formula	symmetry	system	method	a-axis phonon thermal conductivity κph [W/m·K]	κph ∥ b [W/m·K]	c-axis lattice thermal conductivity [W/m·K]
Sr3GaN3	No. 176	at 300 kelvin	r2SCAN	4.5	4.5	6.8